First-principles data

BEEF-vdW run on Ag3Be2F7 [I4/mmm], at 16 GPa finished: atomic volume = 9.9 Å³ per atom
PBEsol run on Fe3Al2Si [P-3m1], -1% biaxial strain in the (0001) plane finished: atomic volume = 10.8 Å³ per atom